Computed values

At the DFT-r2SCAN level, Li3Mg24Zn8Al3HfO40 [P3] shows a volumetric mass density of 4.52 g/cm³ and a cohesive energy per atom of 5.00 eV atom⁻¹. According to r2SCAN+rVV10, Ir$_2$MgBa$_2$ [C2/m] has a volumetric mass density of 8.47 g/cm³, a formation energy ΔE$_{cp}$ relative to the most competing phases of 245 meV/atom, a cohesive energy per atom of 4.33 eV atom⁻¹ and an electronic density of states at the Fermi level N(E$_F$) of 0.43 per eV per atom. At the DFT-r2SCAN level, Pd$_4$KSe$_2$Br$_4$ [P-42m] shows a volumetric mass density of 5.32 g/cm³, a formation energy ΔE$_{cp}$ relative to the most competing phases of 39 meV/atom, a cohesive energy per atom of 3.17 eV atom⁻¹ and an electronic density of states at the Fermi level N(E$_F$) of 0.24 per eV per atom. According to DFT-r2SCAN, MoAgO$_3$ [F-43m] has a volumetric mass density of 6.03 g/cm³, a cohesive energy per atom of 4.88 eV atom⁻¹ and an electronic density of states at the Fermi level N(E$_F$) of 0.443 per eV per atom. According to DFT-r2SCAN, GaAg$_2$BO$_4$ [Pc] has a volumetric mass density of 6.60 g/cm³, a formation energy ΔE$_{cp}$ relative to the most competing phases of 89 meV/atom and a cohesive energy per atom of 4.70 eV atom⁻¹. At the DFT-r2SCAN level, TiNb3Al8 [P4/mmm] shows a volumetric mass density of 4.69 g/cm³, a formation energy ΔE$_{cp}$ relative to the most competing phases of 24 meV/atom, a cohesive energy per atom of 4.83 eV atom⁻¹ and an electronic density of states at the Fermi level N(E$_F$) of 0.26 per eV per atom. At the DFT-r2SCAN level, Sc2Ta3N7 [C2/m] shows a volumetric mass density of 6.83 g/cm³, a formation energy ΔE$_{cp}$ relative to the most competing phases of 191 meV/atom and a cohesive energy per atom of 6.81 eV atom⁻¹. According to DFT-r2SCAN, L12 CuPd$_3$ has a volumetric mass density of 11.24 g/cm³, a formation energy ΔE$_{cp}$ relative to the most competing phases of 1 meV/atom, a cohesive energy per atom of 4.10 eV atom⁻¹ and an electronic density of states at the Fermi level N(E$_F$) of 1.08 per eV per atom. According to DFT-r2SCAN, NaFe10Co12Bi2 [Pmmm] has a volumetric mass density of 8.19 g/cm³, a formation energy ΔE$_{cp}$ relative to the most competing phases of 38 meV/atom, a cohesive energy per atom of 4.53 eV atom⁻¹ and an electronic density of states at the Fermi level N(E$_F$) of 0.32 per eV per atom. According to DFT-r2SCAN, Ca$_{10}$As$_2$S$_7$ [Cmc2$_1$] has a volumetric mass density of 2.76 g/cm³, a formation energy ΔE$_{cp}$ relative to the most competing phases of 29 meV/atom and a cohesive energy per atom of 4.63 eV atom⁻¹. According to r2SCAN+U, TiPtCl$_6$ [I4$_1$22] has a volumetric mass density of 2.66 g/cm³ and a formation energy ΔE$_{cp}$ relative to the most competing phases of 33 meV/atom. According to DFT-r2SCAN, ZnAgPt$_2$Ba$_2$ [P-4m2] has a volumetric mass density of 9.10 g/cm³, a cohesive energy per atom of 3.85 eV atom⁻¹ and an electronic density of states at the Fermi level N(E$_F$) of 0.383 per eV per atom. As measured, VB2 (P6/mmm) has a density of 5.05 g/cm³ and a cohesive energy of 438.2 kcal/mol (derived from formation enthalpy at 298 K). According to DFT-r2SCAN, VB$_2$ [I4$_1$/amd] has a volumetric mass density of 5.18 g/cm³, a formation energy ΔE$_{cp}$ relative to the most competing phases of 15 meV/atom, a cohesive energy per atom of 6.44 eV atom⁻¹ and an electronic density of states at the Fermi level N(E$_F$) of 0.45 per eV per atom. At the DFT-PBEsol level, Cu$_2$Zr$_2$Mg [P4/mbm] shows a volumetric mass density of 6.31 g/cm³, a formation energy ΔE$_{cp}$ relative to the most competing phases of 23 meV/atom and an electronic density of states at the Fermi level N(E$_F$) of 0.96 per eV per atom. At the DFT-r2SCAN level, NbZr$_4$C$_5$ [I4/m] shows a volumetric mass density of 6.80 g/cm³, a formation energy ΔE$_{cp}$ relative to the most competing phases of 4 meV/atom, a cohesive energy per atom of 7.67 eV atom⁻¹ and an electronic density of states at the Fermi level N(E$_F$) of 0.20 per eV per atom. According to DFT-r2SCAN, LaPt4B [P6/mmm] has a volumetric mass density of 15.39 g/cm³, a formation energy ΔE$_{cp}$ relative to the most competing phases of 3 meV/atom, a cohesive energy per atom of 6.36 eV atom⁻¹ and an electronic density of states at the Fermi level N(E$_F$) of 0.28 per eV per atom. At the DFT-r2SCAN level, Mn$_2$C [Pbcn] shows a volumetric mass density of 6.43 g/cm³, a formation energy ΔE$_{cp}$ relative to the most competing phases of 25 meV/atom, a cohesive energy per atom of 4.74 eV atom⁻¹ and an electronic density of states at the Fermi level N(E$_F$) of 0.52 per eV per atom. According to r2SCAN+U, Y4MnFe7O20 [P2] has a volumetric mass density of 5.19 g/cm³, a formation energy ΔE$_{cp}$ relative to the most competing phases of 26 meV/atom and an electronic density of states at the Fermi level N(E$_F$) of 0.06 per eV per atom. At the DFT (LDA) level, Sc$_8$Cs$_6$O$_{15}$ [C2/m] shows a volumetric mass density of 5.07 g/cm³ and a formation energy ΔE$_{cp}$ relative to the most competing phases of 35 meV/atom. When SnCdAs2 (I-42d) is measured, the density is 5.72 g/cm³ (chalcopyrite). According to r2SCAN+rVV10, chalcopyrite SnCdAs$_2$ has a volumetric mass density of 5.65 g/cm³, a formation energy ΔE$_{cp}$ relative to the most competing phases of -52 meV/atom, a cohesive energy per atom of 2.91 eV atom⁻¹ and an electronic density of states at the Fermi level N(E$_F$) of 0.00 per eV per atom. At the r2SCAN+rVV10 level, SnCdCu$_2$Te$_3$Se [Cm] shows a volumetric mass density of 6.02 g/cm³, a formation energy ΔE$_{cp}$ relative to the most competing phases of 25 meV/atom and a cohesive energy per atom of 3.19 eV atom⁻¹. At the DFT-r2SCAN level, ZnCu$_4$Zr [F-43m] shows a volumetric mass density of 8.39 g/cm³, a cohesive energy per atom of 3.97 eV atom⁻¹ and an electronic density of states at the Fermi level N(E$_F$) of 0.179 per eV per atom. According to DFT-r2SCAN, Al$_4$Ti$_6$N$_3$ [R-3m] has a volumetric mass density of 4.17 g/cm³, a formation energy ΔE$_{cp}$ relative to the most competing phases of 39 meV/atom, a cohesive energy per atom of 5.54 eV atom⁻¹ and an electronic density of states at the Fermi level N(E$_F$) of 0.42 per eV per atom. At the DFT-r2SCAN level, MgLi$_2$O$_2$ [P-3m1] shows a volumetric mass density of 2.77 g/cm³, a formation energy ΔE$_{cp}$ relative to the most competing phases of 29 meV/atom and a cohesive energy per atom of 4.46 eV atom⁻¹.